We ran HSE06 on Hf on Si's site near the interface of monoclinic HfO2(001) on amorphous SiO2 (0.9 Å into the amorphous SiO2 from interface 2, at a site bonded to 4 O) (remark: one site in one model; one charge is only metastable; this method missed its lab check) and found that its defect level (-1/-2) measured from the valence band edge of monoclinic HfO2 is 6.26 eV, its E_CBM(monoclinic HfO2) − ε(-1/-2) is -0.58 eV, its Fermi level above the amorphous SiO2 VBM at which charge states -1 and -2 have equal formation energy is 6.87 eV and its (-1/-2) charge transition level below the CBM of amorphous SiO2 is 0.60 eV.